Simulation summary

CsBi2 (space group Fd-3m), Cd substituting for Bi, 1 in 16
functional: DFT (PBEsol)
substitution energy: 0.44 eV

Fe2CoNi (space group P4/mmm, No. 123)
functional: DFT (PBE)
electronic density of states near the Fermi level (within about 0.4 eV): 0.984 states/eV per atom
near-EF spin polarization: -43.36 %
largest local spin magnetic moment μ_spin: 2.569 μ_B